Simulation summary

Formula & Case & Method & Remark & Segregation energy at the most stable site, relative to the most stable site in bulk Rh (negative = bound) [eV] \\
\hline
Ta at the Σ5 (210)[001] symmetric tilt grain boundary in fcc Rh & areal solute density 1.24 atoms/nm² & PBEsol & the same calculation in r2SCAN missed its lab check & -0.12 \\